{"formula": "MoVLaCaO6", "sg": "P21", "xc": "r2SCAN meta-GGA", "density [g/cm³]": 5.83, "energy above competing phases [meV/atom]": 31, "cohesive energy [eV/atom]": 6.28}
{"formula": "Mo3HgY4O16", "sg": "P2/c", "xc": "r2SCAN meta-GGA", "net moment [μB/atom]": 0.00}
{"formula": "TbReCo", "sg": "Cmcm", "case": "(110) surface", "xc": "r2SCAN meta-GGA", "surface energy [J/m2]": 1.59}
{"formula": "ZrHfMg2Dy4O12", "sg": "P-1", "xc": "HSE06 hybrid DFT", "remark": "4f levels left out", "calculated least direct gap [eV]": 6.45}
{"formula": "Sc12C5S7", "sg": "P2/m", "xc": "r2SCAN meta-GGA", "volume [Å³/atom]": 15.6}
{"formula": "SnZnCs2Te4", "sg": "Fddd", "xc": "r2SCAN+rVV10", "bulk modulus [GPa]": 14}
{"formula": "PdAg2O3", "sg": "Cm", "case": "temperature: 300", "xc": "r2SCAN meta-GGA", "lattice thermal conductivity in its best direction at 300 K by the Boltzmann equation in r2SCAN [W/(m K)]": 3.89, "mean lattice thermal conductivity with one isotope of each element at 300 K by the Boltzmann equation in r2SCAN [W/(m K)]": 3.17, "share of the heat-carrying phonons' scattering that is by four-phonon collisions at 300 K by the Boltzmann equation in r2SCAN [%]": 14.8, "free path beyond which half of the heat is carried at 300 K by the Boltzmann equation in r2SCAN [nm]": 8.5, "lattice thermal conductivity along a at 300 K by the Boltzmann equation in r2SCAN [W/(m K)]": 2.87, "lattice thermal conductivity along b at 300 K by the Boltzmann equation in r2SCAN [W/(m K)]": 2.60}
{"formula": "Hg3MgAs16", "sg": "P1", "xc": "r2SCAN meta-GGA", "net moment [μB/atom]": 0.00}
{"formula": "KCdCl3 (potassium trichlorocadmate)", "sg": "Pnma", "xc": "r2SCAN+rVV10", "volume [Å³/atom]": 25.8}
{"formula": "Pt7Se8", "sg": "P-3m1", "case": "spin-orbit: if heavy", "xc": "the Boltzmann equation for a metal (on r2SCAN's electron-phonon coupling, with PBEsol's spin-orbit correction)", "phonon-limited resistivity at 300 K in r2SCAN, with any correction for spin-orbit coupling [μΩ cm]": 34.40, "phonon-limited resistivity at 300 K along the best direction [μΩ cm]": 24.21, "ratio of the highest to the lowest resistivity by direction": 8.96, "mean free path of electrons at 300 K in r2SCAN, with any correction for spin-orbit coupling [nm]": 5.4, "Drude lifetime of the electrons at 300 K in r2SCAN, with any correction for spin-orbit coupling [fs]": 10.4, "resistivity at 300 K of a square wire 8 nm wide in r2SCAN, with any correction for spin-orbit coupling [μΩ cm]": 34.9}
{"formula": "TaCu2Gd2LaSrO10", "sg": "P-1", "xc": "r2SCAN+U", "bulk modulus [GPa]": 133}
{"formula": "Mg4Pd3Cu", "sg": "Im-3m", "case": "(110) surface", "xc": "r2SCAN meta-GGA", "surface energy [J/m2]": 1.16}
{"formula": "Zr3Ni2S6", "sg": "R3", "xc": "r2SCAN+rVV10, without spin-orbit coupling, over all directions", "mean electron mass [m_e]": 0.85}
{"formula": "cubic titanium(IV) carbide", "xc": "a learned potential, quasi-harmonic to first order, on a structure that the potential relaxed and DFT didn't", "mean linear thermal expansion at 300 K by a learned potential [10⁻⁶/K]": 5.4, "mean linear thermal expansion from 300 to 1000 K by a learned potential [10⁻⁶/K]": 7.0, "mean Grüneisen parameter at 300 K by a learned potential": 1.52, "thermal pressure coefficient at 300 K by a learned potential [MPa/K]": 4.20, "thermal expansion along a at 300 K by a learned potential [10⁻⁶/K]": 5.4, "thermal expansion along b at 300 K by a learned potential [10⁻⁶/K]": 5.4, "experiment": "linear thermal expansion coefficient = 7.74 10⁻⁶/K (285 to 543 K), linear thermal expansion coefficient = 7.4 10⁻⁶/K (B1 (NaCl), MC_x)"}
{"formula": "Li2GeV2O8", "sg": "P-4", "case": "temperature: 300", "xc": "Boltzmann equation in the hybrid HSE06", "mean lattice thermal conductivity at 300 K by the Boltzmann equation in HSE06 [W/(m K)]": 2.16, "lattice thermal conductivity in HSE06 at 300 K in the worst direction [W/(m K)]": 2.00, "ratio of the best direction's lattice thermal conductivity to the worst's at 300 K by the Boltzmann equation in HSE06": 1.15, "mean width of the phonons, as a share of their frequency, at 300 K by the Boltzmann equation in HSE06 [%]": 5.93, "share of the lattice thermal conductivity that is tunnelling between modes at 300 K by the Boltzmann equation in HSE06 [%]": 16.23}
{"formula": "ScPtAs", "sg": "F-43m", "xc": "r2SCAN meta-GGA", "density [g/cm³]": 9.08, "energy above competing phases [meV/atom]": 16, "cohesive energy [eV/atom]": 5.45, "states at Fermi level [per eV per atom]": 0.00}